DFT results

With vdW-DF3-opt2, we obtain for Y6Rh5Pd (space group #65) a theoretical band gap of 0.00 eV.
Calculations on Nb2Au(100) surface (space group #129) (8.4 Å thick film) with HSE yield a theoretical band gap of 0.00 eV.
With HSE, we obtain for CrNiP(001) surface (space group #62) (6.7 Å thick film) (remark: not the ground state) a theoretical band gap of 0.00 eV.
With BEEF-vdW, we obtain for FeBi2F8(110) surface (space group #12) (11.5 Å thick film) a theoretical band gap of 0.54 eV.
With M11-L, we obtain for ScRu2As2 (space group #69) a theoretical band gap of 0.00 eV.
With HSE06@PBE, we obtain for ZrSe2(100) surface (space group #29) (6.7 Å thick film) a theoretical band gap of 1.77 eV. Experiment gives bulk ZrSe2 (phase not stated) a band gap of 1.2 eV (single crystal, 298 K, indirect, E perpendicular to c, optical transmission).
Calculations on a sheet of NiCO5 (space group #1) (thickness 1 layer) with LDA+U (remark: doubtful: the run may have ended in a false, metastable or unconverged electronic or spin state) yield a theoretical band gap of 0.55 eV.
Calculations on pyrite-type SiN2(110) surface (4.7 Å thick film) with HSE yield a theoretical band gap of 1.03 eV.
With HSE, we obtain for MoAs(11-20) surface (space group #187) (6.6 Å thick film) a theoretical band gap of 0.00 eV.
With HSE12s, we obtain for a (010) film of MgZrNi2 (with a thickness of about 10 Å, orientation given in the ordered crystal's own axes) a theoretical band gap of 0.00 eV.
With mBEEF, we obtain for Sr2Cu2SbAs (space group Imma) a theoretical band gap of 0.00 eV.
With r2SCAN+SOC, we obtain for WSb2S(010) surface (space group #12) (6.4 Å thick film) a theoretical band gap of 0.00 eV.
Calculations on a (11-20) film of MnCuGa (thickness of about 8 Å, with substitution of the outermost Cu by Li) with HSE yield a theoretical band gap of 0.00 eV.
Calculations on LuCuCoP2 (space group F222) with r²SCAN yield a theoretical band gap of 0.00 eV.
Calculations on Ti4RuAlN2(11-20) surface (space group #187) (7.3 Å thick film) with HSE yield a theoretical band gap of 0.00 eV.
Calculations on NbReS2Te2(110) surface (space group #44) (5.1 Å thick film) with GGA-PBEsol yield a theoretical band gap of 0.00 eV.
With r²SCAN, we obtain for Ba2Y2Ge2O(100) surface (space group #139) (9.3 Å thick film) a theoretical band gap of 0.00 eV.
With HSEsol, we obtain for Pt2Ni (space group I4/mmm) a theoretical band gap of 0.00 eV.
Calculations on Ti2Pd5(001) surface (space group #15) (10.6 Å thick film) with r²SCAN yield a theoretical band gap of 0.00 eV.
With HSE, we obtain for Li5Cu (space group Amm2) a theoretical band gap of 0.00 eV.
Calculations on Rh3Ga(111) surface (space group #221) (6.6 Å thick film) with GGA-PBEsol yield a theoretical band gap of 0.00 eV.
With HSE, we obtain for ordered In0.2Al0.8As0.4Sb0.6(010) surface (space group #8) (8.5 Å thick film) a theoretical band gap of 1.46 eV.
Calculations on the (110) surface of NaTaN2 (space group I-42d) (15.0 Å film) with TASK yield a theoretical band gap of 2.42 eV.
Calculations on the (100) surface of MgPb4Se5 (space group C2/m) (6.1 Å film) with HISS+SOC yield a theoretical band gap of 1.33 eV.